Formula; Case; Theory; Remark; Quadrupole coupling C_Q of ⁶⁷Zn [MHz]; Field-gradient asymmetry η
amorphous indium gallium zinc oxide with an atomic ratio of In:Ga:Zn = 1:1:4; "Zn atom (neighbours O at 1.93, 1.97 and 2.00 Å; H at 1.65 Å; nearest metal Zn at 2.94 Å; 1.65 Å from the defect) at an O vacancy holding one H (charge -1; as H on metal; the missing O was bonded to 4 Zn; nearest metals Zn at 1.9 Å, Zn at 2.1 Å, Zn at 2.1 Å, Zn at 2.8 Å and Zn at 3.0 Å)"; r2SCAN; "such values missed their lab check; a learned potential made the glass; it may ionize in a larger cell; metals trap two of the electrons, and in HSE06 such forms are almost never as stable as charge +1"; -10.2; 0.54